Relaxed structures from a DFT study of Mg on Al's site next to a vacancy of Al in AlN (P63mc)

They can include metastable forms and reference structures, such as a clean host or a free molecule. Learned potentials proposed many of the starting structures, and made any amorphous part.

A periodic cell (Al78MgN80, charge -3, net moment 1 μB), relaxed in HSE06:
159
Lattice="-12.4285 0 0 6.2142 -5.3817 9.9579 -1.5536 13.4542 0" pbc="T T T"
Al -9.317 1.787 0.006
Al -10.875 4.484 0.002
Al -7.77 4.489 0.004
Al -12.422 7.184 0.014
Al -9.328 7.182 0.014
Al -6.22 7.182 0.009
Al -3.104 7.178 0.005
Al -10.876 9.869 0.04
Al -7.778 9.868 0.01
Al -4.661 9.865 0.004
Al -1.545 9.864 0.013
Al -12.423 12.549 0.007
Al -9.319 12.553 0.004
N -10.88 -0.9 1.887
N -7.76 -0.9 1.89
N -4.659 -0.914 1.908
N -1.557 -0.898 1.895
N -9.323 1.788 1.907
N -6.227 1.802 1.907
N -3.092 1.803 1.893
N 0.005 1.793 1.9
N -10.874 4.477 1.898
N -7.772 4.488 1.903
N -4.662 4.491 1.899
N -1.549 4.487 1.893
N -9.328 7.168 1.89
N -6.22 7.177 1.907
N -3.106 7.175 1.899
N 0.007 7.169 1.892
N -10.88 9.864 1.916
N -7.771 9.867 1.891
N -4.663 9.86 1.897
N -1.555 9.871 1.891
Al -4.659 0.895 2.448
Al -10.873 0.879 2.506
Al -7.768 0.882 2.503
Al -1.552 0.896 2.481
Al -9.322 3.582 2.495
Al -6.217 3.589 2.488
Al -3.103 3.589 2.479
Al 0 3.587 2.491
Al -10.874 6.282 2.497
Al -7.783 6.288 2.511
Al -4.661 6.286 2.496
Al -1.544 6.287 2.502
Al -6.228 8.978 2.508
Al -3.098 8.975 2.504
Al -7.775 11.652 2.497
Al -4.661 11.654 2.491
Al -1.547 11.657 2.493
Al -9.337 8.975 2.578
Al 0.007 8.973 2.596
Al -10.874 11.648 2.575
N -6.205 -1.789 4.395
N -3.105 -1.786 4.394
N -0.014 -1.773 4.379
N -9.321 -1.584 4.368
N -7.738 0.932 4.397
N -4.655 0.896 4.371
N -1.56 0.903 4.386
N 1.524 0.93 4.399
N -9.32 3.574 4.392
N -6.201 3.59 4.387
N -3.118 3.577 4.381
N -0.009 3.589 4.391
N -7.753 6.234 4.401
N -1.588 6.226 4.381
N 1.561 6.249 4.379
N -4.663 6.283 4.39
N -9.153 8.864 4.369
N -0.193 8.852 4.386
N -6.187 8.978 4.397
N -3.155 8.974 4.383
Al -7.784 -0.901 4.971
Al -4.665 -0.898 4.969
Al -1.549 -0.895 4.98
Al 1.569 -0.908 4.973
Al -9.321 1.772 4.972
Al -6.198 1.8 4.969
Al -3.114 1.789 4.967
Al -0.011 1.801 4.981
Al -7.763 4.467 4.979
Al -4.658 4.494 4.972
Al -1.567 4.473 4.983
Al 1.554 4.48 4.981
Al -9.326 7.191 4.972
Al -6.227 7.185 4.971
Al -3.095 7.189 4.97
Al -0.011 7.165 4.977
Al -7.791 9.85 4.972
Al -4.664 9.871 4.988
Al -1.558 9.861 4.979
N -0.137 -3.504 6.843
N -0.001 7.004 6.84
N -6.171 -3.585 6.886
N -3.128 -3.582 6.89
N -7.733 -0.854 6.886
N -4.658 -0.892 6.878
N -1.574 -0.863 6.884
N 1.535 -0.873 6.892
N -6.197 1.808 6.876
N -3.118 1.795 6.873
N -0.011 1.801 6.884
N 3.112 1.786 6.882
N -1.576 4.448 6.882
N 1.569 4.445 6.882
N -7.76 4.466 6.882
N -4.66 4.488 6.871
N -9.312 7.142 6.89
N -6.212 7.169 6.88
N -3.108 7.176 6.877
N 3.237 -3.511 7.119
Mg -0.023 8.951 7.344
Al 3.124 -1.722 7.437
Al -9.257 8.944 7.438
Al -6.215 -1.798 7.459
Al -3.107 -1.792 7.465
Al -0.019 -1.787 7.46
Al -7.75 0.914 7.464
Al -4.661 0.894 7.467
Al -1.564 0.91 7.471
Al 1.545 0.905 7.466
Al -6.203 3.592 7.472
Al -3.121 3.581 7.474
Al -0.005 3.592 7.469
Al 3.115 3.574 7.47
Al -7.764 6.264 7.463
Al -4.654 6.282 7.466
Al -1.55 6.256 7.457
Al 1.548 6.255 7.459
Al -6.205 8.966 7.47
Al -3.114 8.986 7.46
N -4.654 -4.49 9.373
N -1.56 -4.487 9.371
N 4.682 -4.496 9.37
N -6.21 -1.794 9.368
N -3.108 -1.794 9.372
N -0.007 -1.783 9.376
N 3.11 -1.767 9.37
N -4.661 0.895 9.363
N -1.559 0.904 9.371
N 1.549 0.909 9.373
N 4.667 0.909 9.367
N -6.208 3.589 9.364
N -3.117 3.586 9.367
N -0.004 3.588 9.369
N 3.111 3.585 9.369
N -7.761 6.27 9.362
N -4.659 6.273 9.362
N -1.56 6.269 9.363
N 1.557 6.267 9.37
N 1.551 -4.488 9.466
Al 0.009 -3.595 9.95
Al 3.103 -3.592 9.922
Al -0.002 7.182 9.95
Al -6.209 -3.593 9.957
Al 1.55 -0.894 9.951
Al 4.665 -0.891 9.952
Al 3.108 7.168 9.951

A periodic cell (Al78MgN80, charge -2, net moment 2 μB), relaxed in HSE06:
159
Lattice="-12.4285 0 0 6.2142 -5.3817 9.9579 -1.5536 13.4542 0" pbc="T T T"
Al -12.43 1.819 0.003
Al -9.325 1.816 0
Al -10.871 4.481 0.001
Al -7.758 4.49 0.002
Al -1.561 4.498 0
Al -12.418 7.166 0.001
Al -9.312 7.161 0.006
Al -6.215 7.177 0
Al -10.857 9.851 0.004
Al -9.314 12.541 0.001
N -7.765 -0.895 1.908
N -4.666 -0.892 1.903
N -1.568 -0.887 1.903
N -9.317 1.802 1.904
N -6.218 1.794 1.896
N -3.113 1.8 1.901
N -0.001 1.805 1.91
N -10.872 4.484 1.898
N -7.764 4.488 1.896
N -4.663 4.481 1.894
N -1.555 4.487 1.902
N -9.315 7.169 1.899
N -6.216 7.174 1.901
N -3.109 7.166 1.898
N 0.006 7.167 1.903
N -1.551 9.845 1.904
N -10.867 9.858 1.909
N -7.768 9.868 1.896
N -4.661 9.867 1.899
N -10.871 -0.893 2.029
Al -10.873 0.894 2.502
Al -7.773 0.899 2.494
Al -4.665 0.901 2.489
Al -1.552 0.901 2.483
Al -9.317 3.592 2.501
Al -6.219 3.588 2.495
Al -3.108 3.59 2.489
Al 0.003 3.593 2.495
Al -10.867 6.276 2.501
Al -7.77 6.274 2.511
Al -4.662 6.273 2.483
Al -1.55 6.28 2.491
Al -9.319 8.963 2.498
Al -6.216 8.973 2.481
Al -3.107 8.965 2.481
Al 0.007 8.967 2.491
Al -10.881 11.66 2.503
Al -7.772 11.662 2.491
Al -4.663 11.664 2.482
Al -1.55 11.66 2.473
N -9.306 -1.801 4.41
N -6.213 -1.787 4.389
N -3.111 -1.791 4.384
N -0.016 -1.806 4.395
N -7.768 0.904 4.396
N -4.661 0.899 4.388
N -1.552 0.9 4.389
N 1.554 0.918 4.409
N -9.322 3.597 4.385
N -6.207 3.587 4.377
N -3.102 3.587 4.387
N -0.001 3.595 4.394
N -7.765 6.278 4.398
N -4.657 6.271 4.375
N -1.55 6.279 4.387
N 1.558 6.275 4.385
N -9.313 8.971 4.38
N -6.216 8.977 4.374
N -3.11 8.964 4.383
N 0.005 8.966 4.396
Al 1.552 -0.896 4.947
Al -7.768 -0.891 4.986
Al -4.662 -0.895 4.979
Al -1.554 -0.899 4.972
Al -9.319 1.813 4.999
Al -6.216 1.805 4.994
Al -3.106 1.793 4.976
Al 0.002 1.802 4.982
Al -4.665 4.478 4.976
Al -1.552 4.488 4.983
Al 1.564 4.492 4.991
Al -6.223 7.171 4.952
Al -3.108 7.171 4.973
Al 0.015 7.171 4.992
Al -7.775 9.867 4.976
Al -4.662 9.866 4.969
Al -1.554 9.86 4.978
Al 1.566 9.858 4.997
Al -7.763 4.492 5.059
Al -9.31 7.174 5.058
N -5.978 7.314 6.819
N -6.229 -3.559 6.867
N -3.092 -3.569 6.862
N -0.004 -3.595 6.88
N 3.09 -3.55 6.891
N -7.77 -0.882 6.884
N -4.653 -0.905 6.88
N -1.551 -0.893 6.874
N 1.539 -0.893 6.866
N -6.185 1.759 6.887
N -3.099 1.782 6.876
N -0.007 1.799 6.882
N 3.087 1.774 6.891
N -7.749 4.314 6.863
N -4.645 4.455 6.866
N -1.555 4.478 6.884
N 1.549 4.483 6.886
N -3.094 7.172 6.864
N -0.025 7.169 6.884
N 2.976 7.275 6.865
Al -6.223 -1.78 7.472
Al -3.098 -1.788 7.47
Al 0 -1.8 7.455
Al 3.097 -1.774 7.46
Al -7.768 0.917 7.466
Al -4.65 0.885 7.472
Al -1.548 0.895 7.467
Al 1.545 0.894 7.461
Al -6.228 3.583 7.468
Al -3.103 3.572 7.473
Al 0.009 3.594 7.472
Al 3.136 3.606 7.465
Al -4.608 6.221 7.499
Al -1.55 6.275 7.474
Al 1.586 6.296 7.464
Al -3.113 8.96 7.465
Al 0.009 8.963 7.462
Al 3.098 8.961 7.468
Al -6.23 9.05 7.496
N -4.664 -4.33 9.337
N -4.537 6.197 9.338
N -1.559 -4.488 9.368
N 1.55 -4.48 9.37
N 4.651 -4.453 9.382
N -6.229 -1.761 9.372
N -3.089 -1.768 9.367
N -0.002 -1.799 9.361
N 3.1 -1.778 9.368
N -4.649 0.888 9.372
N -1.544 0.894 9.365
N 1.54 0.886 9.369
N 4.659 0.904 9.372
N -6.193 3.563 9.38
N -3.089 3.556 9.371
N -0.001 3.585 9.374
N 3.081 3.553 9.376
N -1.54 6.276 9.373
N 1.516 6.278 9.375
N 4.551 6.213 9.588
Al 4.651 4.421 9.931
Al 1.558 4.49 9.95
Mg -6.181 7.198 9.92
Al 3.051 7.199 9.93
Al -0.007 -3.592 9.952
Al 3.101 -3.573 9.952
Al 1.545 -0.9 9.955
Al 3.095 1.782 9.951
Al -1.554 4.483 9.954
Al -0.008 7.178 9.956

A periodic cell (Al78MgN80, charge -1, net moment 3 μB), relaxed in HSE06:
159
Lattice="-12.4285 0 0 6.2142 -5.3817 9.9579 -1.5536 13.4542 0" pbc="T T T"
Al -12.473 1.804 0.028
Al -9.279 1.809 0.026
Al -3.118 1.804 -0.001
Al -10.874 4.474 0
Al -7.759 4.493 0.001
Al -12.426 7.158 0.002
Al -9.317 7.164 0.004
Al -6.214 7.179 -0.001
Al -10.889 9.82 0.027
Al -1.546 9.813 0.047
Al -7.771 9.867 0
Al -9.294 12.585 0.029
Al -6.215 12.56 0.003
Al -3.144 12.589 0.048
N -7.763 -0.893 1.912
N -4.667 -0.895 1.904
N -1.58 -0.879 1.937
N -9.313 1.797 1.908
N -6.217 1.791 1.896
N -3.113 1.798 1.903
N -0.011 1.8 1.913
N -10.875 4.478 1.897
N -7.765 4.487 1.9
N -4.662 4.481 1.893
N -1.555 4.483 1.899
N -9.317 7.169 1.902
N -6.215 7.175 1.899
N -3.109 7.166 1.897
N 0.003 7.166 1.902
N -1.551 9.831 1.936
N -10.876 9.852 1.909
N -7.77 9.868 1.897
N -4.658 9.868 1.901
N -10.878 -0.899 2.033
Al -1.554 11.658 2.45
Al -10.877 0.886 2.473
Al -7.769 0.897 2.505
Al -4.664 0.897 2.493
Al -1.56 0.904 2.51
Al -9.321 3.589 2.494
Al -6.214 3.585 2.487
Al -3.109 3.589 2.491
Al 0 3.591 2.498
Al -10.873 6.271 2.491
Al -7.765 6.277 2.507
Al -4.661 6.273 2.484
Al -1.553 6.276 2.49
Al -9.32 8.966 2.491
Al -6.214 8.973 2.482
Al -3.112 8.959 2.496
Al 0.004 8.957 2.512
Al -10.888 11.662 2.473
Al -7.77 11.659 2.495
Al -4.669 11.661 2.5
N -9.31 -1.801 4.393
N -6.213 -1.79 4.391
N -3.113 -1.791 4.394
N -0.016 -1.804 4.387
N -7.767 0.899 4.399
N -4.66 0.896 4.392
N -1.556 0.905 4.405
N 1.551 0.913 4.393
N -9.327 3.587 4.381
N -6.207 3.578 4.374
N -3.104 3.586 4.389
N -0.001 3.594 4.396
N -7.764 6.278 4.405
N -4.651 6.269 4.373
N -1.55 6.275 4.386
N 1.55 6.272 4.38
N -9.32 8.974 4.377
N -6.214 8.981 4.373
N -3.112 8.963 4.391
N 0.005 8.962 4.405
Al 1.549 -0.898 4.937
Al -7.77 -0.899 4.981
Al -4.662 -0.898 4.985
Al -1.553 -0.898 4.973
Al -9.326 1.797 4.985
Al -6.213 1.794 4.987
Al -3.11 1.795 4.986
Al 0.003 1.799 4.983
Al -7.765 4.468 4.995
Al -4.664 4.48 4.972
Al -1.554 4.486 4.984
Al 1.559 4.487 4.987
Al -9.332 7.182 4.995
Al -6.197 7.185 4.978
Al -3.103 7.171 4.974
Al 0.004 7.168 4.989
Al -7.772 9.865 4.971
Al -4.659 9.869 4.974
Al -1.555 9.865 4.974
Al 1.559 9.866 4.985
N -7.762 4.356 6.843
N -6.089 7.247 6.829
N 3.004 7.241 6.844
N -6.219 -3.585 6.866
N -3.084 -3.562 6.867
N 0.001 -3.588 6.878
N 3.095 -3.566 6.884
N -7.766 -0.898 6.882
N -4.657 -0.904 6.886
N -1.551 -0.888 6.878
N 1.546 -0.895 6.86
N -6.198 1.767 6.884
N -3.108 1.792 6.884
N -0.002 1.8 6.883
N 3.096 1.772 6.883
N -4.66 4.475 6.867
N -1.556 4.481 6.886
N 1.556 4.484 6.887
N -3.078 7.177 6.866
N -0.016 7.171 6.885
Al -4.65 6.291 7.419
Al -6.195 8.973 7.419
Al -6.216 -1.801 7.467
Al -3.097 -1.789 7.468
Al 0.001 -1.793 7.454
Al 3.098 -1.783 7.457
Al -7.768 0.896 7.464
Al -4.655 0.886 7.474
Al -1.551 0.901 7.465
Al 1.547 0.89 7.459
Al -6.221 3.571 7.463
Al -3.113 3.588 7.471
Al 0.005 3.593 7.473
Al 3.121 3.576 7.466
Mg -7.735 6.294 7.454
Al -1.553 6.278 7.473
Al 1.557 6.294 7.467
Al -3.105 8.967 7.456
Al 0.001 8.968 7.46
Al 3.092 8.97 7.462
N -4.66 -4.249 9.298
N -4.461 6.161 9.298
N -1.546 -4.481 9.364
N 1.551 -4.483 9.368
N 4.645 -4.471 9.377
N -6.223 -1.787 9.37
N -3.094 -1.783 9.371
N 0 -1.793 9.362
N 3.101 -1.787 9.365
N -4.655 0.886 9.374
N -1.549 0.899 9.366
N 1.546 0.892 9.366
N 4.659 0.894 9.369
N -6.211 3.564 9.375
N -3.104 3.572 9.373
N 0.001 3.591 9.374
N 3.101 3.568 9.375
N -1.548 6.28 9.375
N 1.54 6.284 9.377
N 4.48 6.171 9.461
Al 0.005 -3.583 9.953
Al 1.55 -0.896 9.953
Al 4.653 -0.894 9.956
Al 3.101 1.784 9.955
Al 1.563 4.49 9.956

A periodic cell (Al78MgN80, charge +1, net moment 1 μB), relaxed in HSE06:
159
Lattice="-12.4285 0 0 6.2142 -5.3817 9.9579 -1.5536 13.4542 0" pbc="T T T"
Al -12.435 1.833 0.009
Al -3.119 1.809 0.005
Al -7.755 4.493 0.003
Al -4.665 4.48 0
Al -1.564 4.497 0.001
Al -12.425 7.159 0.003
Al -9.311 7.16 0.003
Al -6.212 7.175 0.003
Al -3.121 7.152 0.006
Al -10.848 9.842 0.007
Al -1.571 9.773 0.024
Al -4.666 9.864 0.015
Al -6.225 12.565 0.006
Al -3.188 12.589 0.023
N -7.757 -0.895 1.901
N -4.661 -0.892 1.903
N -1.574 -0.888 1.917
N -9.313 1.802 1.898
N -6.213 1.791 1.895
N -3.11 1.798 1.902
N -0.011 1.809 1.907
N -10.878 4.481 1.893
N -7.76 4.489 1.909
N -4.659 4.482 1.897
N -1.56 4.489 1.9
N -9.315 7.166 1.909
N -6.211 7.177 1.907
N -3.111 7.168 1.902
N -0.001 7.171 1.9
N -1.559 9.839 1.919
N -10.871 9.851 1.904
N -7.765 9.87 1.896
N -4.659 9.869 1.908
N -10.88 -0.899 2.111
Al -7.764 0.9 2.487
Al -4.662 0.901 2.492
Al -1.56 0.911 2.501
Al -10.877 0.974 2.497
Al -9.321 3.597 2.477
Al -6.207 3.581 2.479
Al -3.108 3.59 2.491
Al -0.008 3.604 2.492
Al -10.878 6.271 2.478
Al -7.759 6.279 2.487
Al -4.66 6.27 2.487
Al -1.555 6.277 2.491
Al -9.31 8.963 2.478
Al -6.216 8.973 2.486
Al -3.122 8.952 2.501
Al 0.008 8.956 2.5
Al -10.811 11.622 2.497
Al -1.621 11.62 2.502
Al -7.759 11.662 2.49
Al -4.679 11.66 2.501
N -9.321 -1.793 4.389
N -6.215 -1.787 4.388
N -3.109 -1.79 4.393
N -0.006 -1.799 4.393
N -7.768 0.903 4.388
N -4.66 0.898 4.391
N -1.554 0.899 4.393
N 1.551 0.899 4.389
N -9.328 3.588 4.374
N -6.208 3.585 4.375
N -3.104 3.586 4.39
N -0.001 3.59 4.391
N -7.76 6.282 4.416
N -4.657 6.273 4.385
N -1.551 6.277 4.388
N 1.551 6.272 4.374
N -9.318 8.977 4.373
N -6.216 8.978 4.383
N -3.11 8.967 4.393
N 0.003 8.966 4.395
Al -7.766 4.479 4.924
Al -9.325 7.179 4.921
Al -6.202 7.184 4.949
Al -7.763 -0.887 4.978
Al -4.661 -0.893 4.981
Al -1.56 -0.891 4.983
Al 1.549 -0.898 4.976
Al -9.316 1.798 4.974
Al -6.211 1.795 4.975
Al -3.108 1.794 4.98
Al -0.009 1.799 4.982
Al -4.658 4.478 4.97
Al -1.555 4.485 4.979
Al 1.552 4.484 4.972
Al -3.103 7.172 4.972
Al 0.002 7.17 4.973
Al -7.77 9.874 4.969
Al -4.659 9.872 4.976
Al -1.554 9.855 4.985
Al 1.555 9.86 4.978
N -7.771 4.237 6.809
N -5.988 7.311 6.847
N 2.897 7.301 6.803
N -6.223 -3.565 6.868
N -3.089 -3.565 6.869
N 0.003 -3.589 6.88
N 3.103 -3.573 6.876
N -7.775 -0.888 6.874
N -4.658 -0.897 6.881
N -1.545 -0.892 6.877
N 1.548 -0.899 6.871
N -6.208 1.783 6.878
N -3.102 1.786 6.879
N 0.001 1.793 6.878
N 3.096 1.782 6.873
N -4.649 4.466 6.87
N -1.552 4.483 6.881
N 1.546 4.48 6.879
N -3.085 7.179 6.866
N -0.002 7.177 6.872
Al -6.22 -1.769 7.47
Al -3.095 -1.775 7.473
Al -0.001 -1.797 7.469
Al 3.102 -1.779 7.468
Al -7.771 0.901 7.469
Al -4.651 0.891 7.471
Al -1.549 0.895 7.472
Al 1.542 0.886 7.469
Al -6.156 3.557 7.499
Al -3.092 3.571 7.474
Al -0.01 3.58 7.473
Al 3.046 3.553 7.499
Al -4.573 6.225 7.499
Al 1.503 6.244 7.498
Al -1.546 6.275 7.472
Al -3.105 8.971 7.469
Al 0.001 8.972 7.469
Al 3.112 9.038 7.497
Al -6.214 9.08 7.499
N -1.555 -4.487 9.368
N 1.556 -4.482 9.367
N 4.656 -4.469 9.379
N -4.667 -4.329 9.354
N -6.232 -1.762 9.366
N -3.09 -1.764 9.37
N 0.001 -1.797 9.369
N 3.103 -1.787 9.365
N -4.656 0.897 9.37
N -1.542 0.896 9.371
N 1.546 0.887 9.367
N 4.655 0.905 9.367
N -6.206 3.576 9.379
N -3.089 3.558 9.372
N 0.004 3.585 9.371
N 3.082 3.557 9.376
N -4.535 6.197 9.353
N -1.531 6.276 9.366
N 1.526 6.274 9.375
N 4.541 6.204 9.638
Mg -6.18 7.198 9.776
Al -3.097 -3.556 9.953
Al -0.002 -3.589 9.954
Al -4.661 -0.897 9.951
Al -1.55 4.483 9.953
Al -3.081 7.168 9.955

A periodic cell (Al78MgN80, charge +2, net moment 2 μB), relaxed in HSE06:
159
Lattice="-12.4285 0 0 6.2142 -5.3817 9.9579 -1.5536 13.4542 0" pbc="T T T"
Al -3.107 1.788 0.005
Al -3.109 7.168 -0.001
N -10.126 10.492 1.627
N -9.5 11.582 1.632
N -4.721 -0.907 1.905
N -1.586 -0.896 1.904
N -9.343 1.828 1.899
N -6.216 1.797 1.898
N -3.122 1.776 1.906
N -0.014 1.816 1.906
N -10.889 4.516 1.896
N -7.769 4.488 1.9
N -4.64 4.474 1.896
N -1.56 4.473 1.896
N -6.181 7.137 1.897
N -9.329 7.218 1.894
N -3.094 7.174 1.908
N 0.004 7.179 1.894
N -7.601 9.767 1.884
N -4.632 9.872 1.888
N -1.563 9.874 1.896
N -11.07 -0.782 1.953
Al -4.664 0.885 2.504
Al -1.555 0.896 2.488
Al -10.897 0.958 2.534
Al -6.191 3.632 2.48
Al -3.101 3.565 2.488
Al -0.006 3.599 2.491
Al -9.35 3.65 2.486
Al -1.571 6.235 2.483
Al -10.865 6.295 2.496
Al -7.755 6.283 2.477
Al -4.64 6.256 2.493
Al -6.111 8.907 2.499
Al -9.131 8.961 2.519
Al -3.134 8.966 2.484
Al -7.676 11.496 2.527
Al -4.675 11.659 2.487
Al -1.616 11.652 2.534
Al -7.789 1.27 2.613
Al -0.309 8.807 2.613
N -6.226 -1.799 4.378
N -3.121 -1.796 4.385
N -0.027 -1.806 4.421
N -7.77 0.895 4.39
N -4.667 0.893 4.397
N -1.553 0.894 4.391
N 1.552 0.924 4.419
N -9.318 3.586 4.381
N -6.218 3.578 4.371
N -3.099 3.58 4.384
N 0.005 3.597 4.389
N -7.773 6.281 4.368
N -4.655 6.273 4.395
N -1.54 6.281 4.376
N 1.557 6.284 4.385
N -9.319 8.979 4.369
N -6.199 8.969 4.388
N -3.092 8.973 4.379
N 0.006 8.972 4.394
N -9.332 -1.79 4.648
Al -7.727 -0.88 5.017
Al -4.656 -0.897 4.99
Al -1.577 -0.891 4.994
Al 1.486 -0.859 4.991
Al -9.347 1.812 5.023
Al -6.186 1.807 5.01
Al -3.101 1.789 4.98
Al -0.016 1.808 4.989
Al -7.765 4.489 4.973
Al -4.654 4.469 4.96
Al -1.55 4.481 4.973
Al 1.557 4.487 4.983
Al 0.01 7.142 5.008
Al -9.317 7.167 4.98
Al -6.223 7.176 4.97
Al -3.095 7.178 4.962
Al 1.566 9.819 5.018
Al -7.752 9.857 5.002
Al -4.653 9.868 4.987
Al -1.575 9.88 5.03
N -4.658 4.457 6.848
N -6.247 7.193 6.847
N -3.086 7.186 6.85
N -6.229 -3.576 6.869
N -3.094 -3.582 6.875
N 0.001 -3.593 6.909
N 3.103 -3.599 6.894
N -7.764 -0.888 6.893
N -4.666 -0.899 6.882
N -1.557 -0.896 6.889
N 1.547 -0.897 6.888
N -6.216 1.793 6.894
N -3.104 1.787 6.879
N 0.002 1.791 6.882
N 3.113 1.794 6.895
N -7.763 4.476 6.862
N -1.543 4.481 6.871
N 1.565 4.489 6.877
N -9.336 7.188 6.859
N 0 7.176 6.886
Al -4.68 6.287 7.342
Al -3.093 3.582 7.44
Al -6.212 -1.796 7.49
Al -3.109 -1.793 7.478
Al -0.009 -1.791 7.482
Al 3.103 -1.795 7.474
Al -7.768 0.903 7.493
Al -4.655 0.894 7.473
Al -1.55 0.898 7.474
Al 1.553 0.9 7.476
Al -6.217 3.595 7.458
Al 0.016 3.583 7.458
Al 3.115 3.594 7.477
Al -7.79 6.277 7.468
Al -1.55 6.268 7.451
Al 1.559 6.28 7.479
Al -6.22 8.988 7.472
Al -3.117 8.965 7.469
Al -0.003 8.961 7.494
Al 3.115 8.964 7.488
N -4.629 6.257 9.153
N -4.671 -4.343 9.321
N 0.032 3.569 9.348
N -7.898 6.216 9.318
N -1.565 -4.515 9.408
N 1.544 -4.489 9.386
N 4.655 -4.482 9.378
N -6.228 -1.766 9.375
N -3.096 -1.768 9.376
N -0.003 -1.802 9.381
N 3.107 -1.8 9.368
N -4.656 0.908 9.372
N -1.546 0.905 9.377
N 1.563 0.881 9.37
N 4.668 0.906 9.385
N -6.189 3.608 9.396
N -3.082 3.585 9.364
N 3.109 3.563 9.372
N -1.551 6.261 9.371
N 1.518 6.281 9.375
Al -4.627 4.568 9.737
Al -3.173 7.104 9.749
Al -3.134 -3.569 9.933
Al -0.007 -3.597 9.945
Al -4.666 -0.89 9.948
Al -6.204 1.804 9.939
Al -3.102 1.797 9.943
Al -1.499 4.452 9.935
Al 1.568 4.485 9.94
Al 4.644 4.498 9.929
Mg -6.226 7.181 9.886
Al -6.214 -3.569 9.952
Al -1.55 -0.887 9.951
Al 1.559 -0.907 9.951
Al 4.654 -0.895 9.955
Al 0.019 1.784 9.95
Al -0.016 7.173 9.956
Al 3.09 7.165 9.95

A periodic cell (Al78MgN80, charge +1, net moment 1 μB), relaxed in HSE06:
159
Lattice="-12.4285 0 0 6.2142 -5.3817 9.9579 -1.5536 13.4542 0" pbc="T T T"
N -10.109 10.484 1.602
N -9.485 11.571 1.608
N -4.723 -0.91 1.906
N -1.584 -0.9 1.908
N -9.344 1.827 1.902
N -6.224 1.79 1.9
N -3.123 1.776 1.9
N -0.01 1.815 1.908
N -10.888 4.518 1.898
N -7.772 4.49 1.902
N -4.642 4.472 1.89
N -1.559 4.476 1.891
N -6.182 7.138 1.899
N -9.329 7.223 1.895
N -3.094 7.175 1.909
N 0.007 7.189 1.897
N -7.597 9.765 1.885
N -4.63 9.872 1.891
N -1.56 9.876 1.898
N -11.063 -0.786 1.958
Al -10.894 0.943 2.55
Al -4.666 0.883 2.502
Al -1.553 0.894 2.487
Al -9.35 3.646 2.49
Al -6.194 3.626 2.477
Al -3.101 3.565 2.481
Al -0.005 3.597 2.49
Al -1.567 6.239 2.481
Al -10.864 6.299 2.5
Al -7.758 6.286 2.48
Al -4.64 6.254 2.489
Al -6.11 8.908 2.504
Al -9.135 8.97 2.529
Al -3.129 8.969 2.488
Al -7.684 11.496 2.536
Al -4.674 11.661 2.493
Al -7.796 1.255 2.626
Al -0.298 8.821 2.626
Al -1.602 11.658 2.55
N -6.228 -1.796 4.382
N -3.123 -1.792 4.39
N -0.028 -1.804 4.432
N -7.769 0.901 4.402
N -4.667 0.894 4.397
N -1.555 0.895 4.392
N 1.551 0.923 4.429
N -9.319 3.587 4.384
N -6.218 3.577 4.371
N -3.099 3.58 4.379
N 0.005 3.595 4.39
N -7.776 6.283 4.37
N -4.655 6.272 4.393
N -1.537 6.281 4.375
N 1.557 6.283 4.387
N -9.322 8.981 4.373
N -6.199 8.971 4.391
N -3.094 8.975 4.382
N 0.002 8.968 4.406
N -9.338 -1.785 4.533
Al -7.813 -0.925 4.988
Al -4.67 -0.898 4.992
Al -1.568 -0.892 4.998
Al 1.566 -0.905 4.972
Al -9.347 1.803 5.026
Al -6.194 1.798 5.012
Al -3.102 1.787 4.977
Al -0.009 1.798 4.991
Al -7.767 4.489 4.972
Al -4.655 4.467 4.956
Al -1.548 4.481 4.969
Al 1.556 4.487 4.984
Al -9.323 7.181 4.983
Al -6.225 7.178 4.968
Al -3.093 7.18 4.958
Al 0.015 7.155 5.01
Al -7.762 9.864 5.002
Al -4.653 9.872 4.988
Al -1.568 9.886 5.032
Al 1.562 9.918 4.989
N -4.657 4.458 6.843
N -6.247 7.193 6.844
N -3.085 7.186 6.846
N -6.229 -3.577 6.872
N -3.095 -3.583 6.877
N -0.001 -3.594 6.914
N 3.102 -3.615 6.897
N -7.751 -0.878 6.896
N -4.664 -0.898 6.886
N -1.564 -0.894 6.895
N 1.526 -0.886 6.902
N -6.212 1.798 6.897
N -3.105 1.787 6.878
N -0.003 1.797 6.886
N 3.112 1.796 6.902
N -7.761 4.477 6.863
N -1.543 4.481 6.867
N 1.565 4.489 6.879
N -9.334 7.183 6.863
N 0 7.171 6.888
Al -4.679 6.288 7.337
Al 3.1 -1.793 7.417
Al -3.092 3.581 7.436
Al -1.548 6.268 7.448
Al -6.22 -1.79 7.484
Al -3.111 -1.792 7.48
Al -0.005 -1.785 7.479
Al -7.766 0.895 7.488
Al -4.656 0.894 7.473
Al -1.55 0.897 7.474
Al 1.549 0.892 7.473
Al -6.215 3.596 7.457
Al 0.016 3.584 7.458
Al 3.116 3.592 7.478
Al -7.789 6.278 7.469
Al 1.56 6.282 7.48
Al -6.223 8.989 7.473
Al -3.115 8.967 7.469
Al 0.006 8.964 7.488
Al 3.105 8.967 7.482
N -4.628 6.257 9.146
N -4.669 -4.347 9.322
N 3.107 -1.8 9.349
N -7.893 6.217 9.32
N -1.567 -4.519 9.408
N 1.541 -4.491 9.387
N 4.659 -4.485 9.38
N -6.225 -1.768 9.377
N -3.097 -1.77 9.38
N -0.009 -1.805 9.386
N -4.655 0.909 9.374
N -1.546 0.905 9.38
N 1.562 0.886 9.375
N 4.67 0.911 9.387
N -6.186 3.611 9.396
N -3.078 3.583 9.356
N 0.033 3.571 9.35
N 3.112 3.566 9.375
N -1.548 6.258 9.365
N 1.521 6.281 9.377
Al -4.621 4.569 9.736
Al -3.171 7.1 9.747
Al -3.135 -3.572 9.939
Al -0.01 -3.6 9.945
Al 3.108 -3.589 9.949
Al -4.667 -0.891 9.949
Al 1.562 -0.91 9.936
Al 4.651 -0.897 9.94
Al -6.203 1.807 9.941
Al -3.101 1.799 9.945
Al -1.499 4.453 9.939
Al 1.57 4.486 9.944
Al 4.648 4.501 9.935
Mg -6.22 7.178 9.899
Al -6.212 -3.571 9.954
Al -1.551 -0.889 9.954
Al 0.02 1.785 9.952
Al 3.107 1.787 9.956
Al -0.016 7.172 9.957
Al 3.094 7.166 9.955
